First-principles data

At the HSE06 (partly with r²SCAN force constants) + T-matrix and Boltzmann transport level, a Ru substitutional on Si (Ru_Si) in β-carborundum (charge state 0, 1×10²⁰ defects per cm³) (remark: the same calculation in r2SCAN missed its lab check; may not be converged in the phonon mesh; from a small supercell, whose images affect the defect strongly) shows a lattice thermal conductivity at 300 K (free paths limited by boundaries to 20 nm) of 31.6 W/(m K), a lattice thermal conductivity at 300 K (free paths limited by boundaries to 100 nm) of 71.2 W/(m K) and a lattice thermal conductivity at 300 K (free paths limited by boundaries to 1000 nm) of 117 W/(m K).